According to PW91, PdPt$_{2}$Ni$_{9}$ (space group P4/mmm) has a density of states N(E) averaged over approximately E$_{F}$ ± 0.4 eV of 1.500 states/eV per atom, a near-E$_{F}$ spin polarization of -59.79 % and a maximum spin magnetic moment on a single atom of 0.764 Bohr magnetons.

According to PET-OMat-S (machine-learned potential), Ga$_{2}$NP (space group P3m1) has a V/N of 16 Å³ per atom.